First-principles data

r2SCAN predicts that gallium-site silicon (site 2 of 2) in CdGa$_4$O$_7$ (space group C2/c, no. 15) (sublattice concentration 1/8) has a substitution energy E$_{sub}$ of -1.27 eV.
r2SCAN+rVV10 predicts that Pb substituting for Ca in CaYS2 (space group R-3m) (1 in 7) (remark: doubtful: it includes the strain energy of another functional's geometry) has a substitution energy E$_{sub}$ of 4.28 eV.